* alpha-Al2O3 (R-3c, No. 167), La replacing Al complexed with Hf replacing Al, charge 0, spin 1/2, about C3 symmetry, nucleus: O with 4 Al at 1.85 to 1.99 Å, 3.49 Å from the atom with the most spin, mean of 3 alike: r2SCAN on HSE06 geometries CQ(¹⁷O) 2.16 MHz, N↑ − N↓ in the atom's Voronoi cell 0.005 electrons